First-principles data

When subsurface B_i in TaSi$_2$(10$\bar{1}$2) (Si termination) (B areal density 1.0 nm⁻², energetically preferred site between 2.15 and 4.3 Å deep) is calculated with rev-vdW-DF2, the distance from B to the nearest Ta is 2.52 Å.